First-principles data

O in hcp Ru at the symmetric tilt grain boundary with boundary plane (20-21) and rotation axis [1-210] (Ru-site substitution, d = 0.8 Å from the GB plane, GB area per solute 0.72 nm²) was studied in r2SCAN meta-GGA (remark: this method missed its lab check), where its solute binding energy relative to an interstitial site in bulk Ru, negative if bound equals -1.00 eV.